{"formula": "TbMg intermetallic", "sg": "Pm-3m, cubic", "xc": "GGA-PBEsol", "fully quasi-harmonic average linear thermal expansivity at room temperature using the PBEsol functional [×10⁻⁶ K⁻¹]": 15.8, "adiabatic temperature rise per unit pressure at room temperature (PBEsol) [K/GPa]": 8.7}
{"formula": "yttrium zirconium tantalum oxide (YZr2TaO8)", "sg": "P2/c, monoclinic", "xc": "HSE", "total magnetic moment per atom [μ_B/atom]": 0.0}
{"formula": "LiNd3SiSe4S3", "sg": "P63", "xc": "HSE", "remark": "4f levels left out", "calculated energy band gap [eV]": 3.1}
{"formula": "mercury tungsten oxide (Hg2WO4)", "sg": "C2/c, monoclinic", "xc": "r²SCAN", "hole effective mass in the heaviest direction [mₑ]": 1.17, "splitting between the top two valence bands at the VBM [eV]": 0.88, "closest approach in energy of the next band to the lowest conduction band in the vicinity of the CBM [eV]": 0.05, "minimum splitting between the top two valence bands near the VBM [eV]": 0.66}